Simulation summary

* LiH2OCl (#51), bromine at the chlorine position (Br_Cl), 1 in 8: MS1 (remark: doubtful: it includes the strain energy of another functional's geometry) substitution energy 0.48 eV
* Ca2MgZn4Al3 (#21), germanium at the aluminum position (Ge_Al) (5-fold site), 1 in 9: PBEsol substitution energy -0.58 eV
* orthorhombic PdSi, manganese at the palladium position (Mn_Pd), 1 in 16: PBEsol substitution energy 0.33 eV
* bridgmanite (MgSiO3), hafnium at the magnesium position (Hf_Mg), 1 in 8: TM (remark: doubtful: it includes the strain energy of another functional's geometry) substitution energy 5.31 eV
* Zr2Rh2Ag (#127), hafnium at the zirconium position (Hf_Zr), 1 in 12: PET-OMAD-S (machine-learned potential) substitution energy -0.04 eV
* Ba4Ge2O (#11), lead at the germanium position (Pb_Ge) (site 1 of 2), 1 in 8: WC (remark: doubtful: it includes the strain energy of another functional's geometry) substitution energy 0.08 eV
* SrPdIn4 (#11), calcium at the strontium position (Ca_Sr), 1 in 4: PET-OMat-S (machine-learned potential) substitution energy 0.17 eV
* In2Ga4P5Sb (#8), tin at the gallium position (Sn_Ga) (site 4 of 4), 1 in 12: PBEsol substitution energy 1.34 eV
* Ta2W3 (#123), titanium at the tungsten position (Ti_W) (site 3 of 4), 1 in 24: OFR2 (remark: doubtful: it includes the strain energy of another functional's geometry) substitution energy 0.15 eV
* K3Au3As2 (R-3m), Cd substituting for Au, 1 in 12: TM (remark: doubtful: it includes the strain energy of another functional's geometry) substitution energy 0.67 eV
* MgSn5Te6 (#12), gold at the tin position (Au_Sn) (site 2 of 3), 1 in 15: PBEsol substitution energy 1.01 eV
* CrFeIr2 (#25), manganese at the chromium position (Mn_Cr), 1 in 8: SevenNet-0 (machine-learned potential) substitution energy 0.03 eV
* rhombohedral BiAlO3 (#161), tantalum at the bismuth position (Ta_Bi), 1 in 8: PBEsol (remark: doubtful: two programs disagree under PBEsol) substitution energy 0.37 eV
* Ca3Cu3Zn8 (#12), gallium at the zinc position (Ga_Zn) (5-fold site), 1 in 16: PET-OMat-S (machine-learned potential) substitution energy -0.25 eV
* Ni (Fm-3m), Hf substituting for Ni, 1 in 27: r²SCAN (remark: doubtful) substitution energy -0.81 eV
* MgZrCo4 (#216), tin at the magnesium position (Sn_Mg), 1 in 4: HSE06 (remark: doubtful: it includes the strain energy of another functional's geometry) substitution energy -0.72 eV
* c-Hf3N4, platinum at the hafnium position (Pt_Hf), 1 in 12: rev-vdW-DF2 (remark: doubtful: it includes the strain energy of another functional's geometry) substitution energy 7.95 eV
* LaNb2Al4 (#139), vanadium at the niobium position, 1 in 8: r²SCAN substitution energy 0.47 eV
* YSc3In2N6 (#5), carbon at the nitrogen position (C_N) (site 1 of 3), 1 in 18: r2SCAN+D3(BJ) (remark: doubtful: it includes the strain energy of another functional's geometry) substitution energy 3.84 eV
* zinc-blende InAs (F-43m), Si substituting for As, 1 in 16: AM05 (remark: doubtful: it includes the strain energy of another functional's geometry) substitution energy 1.48 eV
* CaMg2Ir (#63), silver at the magnesium position (Ag_Mg), 1 in 16: r2SCAN+SOC (remark: doubtful: it includes the strain energy of another functional's geometry) substitution energy 0.60 eV
* Ti2In5 (#127), mercury at the indium position (Hg_In) (site 1 of 2), 1 in 20: r²SCAN substitution energy 0.32 eV
* CaY2ZrO6 (#146), titanium at the yttrium position (Ti_Y) (site 2 of 2), 1 in 8: optB88-vdW (remark: doubtful: it includes the strain energy of another functional's geometry) substitution energy 2.77 eV
* Rb2Mg3GeP4 (C222), C substituting for P, 1 in 16: SevenNet-0 (machine-learned potential) substitution energy 3.24 eV